When Pd2Au5Ag2 [C2/m] is calculated with SOGGA, the volume is 16.0 Å^3/atom.
We ran PBEsol on monoclinic In2BiSbO4 [P2/m] (remark: doubtful) and found that its N(E) within ~0.4 eV of EF is 0.181 states/eV per atom.
When the (10-10) surface of Mg6Pt2Ag [P-3m1] (15.9 Å film) is calculated with r2SCAN, the average distance from each atom to its closest neighbor is 2.683 angstrom, the film thickness measured between the outermost atomic centers is 15.50 angstrom and the smallest interatomic separation is 2.563 angstrom.
We ran PBEsol on the (110) surface of monoclinic scandium orthoniobate [C2/c] (9.0 Å thin film) and found that its ionization potential is 6.06 eV.
We ran PBEsol on a scandium atom occupying a calcium lattice site in calcium metagermanate perovskite [Pnma] (1/8 substitution) and found that its substitution energy E_sub is -0.02 eV.
When the (110) surface of Pd2NiAu [P4/mmm] (7.9 Å film) is calculated with HSE06 (remark: doubtful: it includes the strain energy of another functional's geometry), the γ_surf is 1.11 J m-2.
When the (100) surface of orthorhombic Ag2TeS [Cmc21] (8.9 Å thin film) is calculated with LDA, the ionization potential is 5.11 eV.
We ran SCAN+rVV10 on the (110) surface of tetragonal TaNi4Al5 [P4/mmm] (8.0 Å thin film) and found that its work function φ is 4.75 eV.
When the (010) surface of Ga6P5Sb [Cm] (5.9 Å film) is calculated with r²SCAN+rVV10 (remark: doubtful: the gap is so narrow that the bands may be crossed or inverted), the calculated band gap is 0.13 eV.
When the (11-20) surface of rhombohedral SrCu2Sn [R-3m] (6.7 Å thin film) is calculated with r2SCAN, the work function φ is 3.94 eV.
We ran HSE06@PBE on trigonal HgZn2Te3 [P3m1] and found that its calculated Eg (direct) is 0.998 eV.
We ran r2SCAN on the neutral magnesium vacancy in tetragonal MgPd2Zn [I4/mmm] (simulation box of 32 atoms) and found that its mean outward NN displacement Δr around the defect is -0.051 angstrom and its largest host-atom relaxation distance is 0.056 angstrom.